Computed values

According to MACE-MPA-0 (machine-learned potential), KCuO (P4/mmm) has a Debye temperature derived from elastic moduli of 293.4 K.

At the GGA-PBEsol level, Al3NAs2 (I-4m2) shows a Debye temperature derived from elastic moduli of 445.6 K.

According to LDA, Al2NP (No. 115) has a Debye temperature derived from elastic moduli of 663.9 K.

At the PET-OMat-S (machine-learned potential) level, Ga2In3Sb4As (No. 44) shows a Debye temperature derived from elastic moduli of 208.7 K.

Experimentally, Au (fcc, Fm-3m) has a Debye temperature of 165 K. At the PET-OMAD-S (machine-learned potential) level, hcp Au shows a Debye temperature derived from elastic moduli of 153.1 K.

At the GGA-PBEsol level, Al4PAs2Sb (No. 156) (at the lattice parameters of Ga4PAs2Sb) shows a Debye temperature derived from elastic moduli of 364.7 K.

According to PET-MAD-S 1.6 (machine-learned potential), Al3Ga4N7 (No. 160) has a Debye temperature derived from elastic moduli of 729.9 K.

Experiment gives Sn (phase not stated) a Debye temperature of 200 K (low-temperature limit). At the LDA level, Sn (No. 194) shows a Debye temperature derived from elastic moduli of 222.0 K.